* thallium manganese fluoride (Tl4MnF7) (No. 119): r²SCAN maximum site-projected spin moment 3.780 μB
* Lu-Au-Sn compound LuAuSn (No. 216): PBE unit-cell edge length a 6.658 Å, D_calc 11.04 g/cm3, average nearest-neighbor distance 2.883 Å, shortest bond length from Au to its first coordination sphere 2.883 Å, distance from gold to the furthest atom in its first coordination sphere 2.883 Å [measured: a = 6.563 Å (MgAgAs type, X-ray powder diffraction)]